BaFe₂S₃ in Pm; r²SCAN and PBEsol+U; max. energy harvesting FoM 0 GPa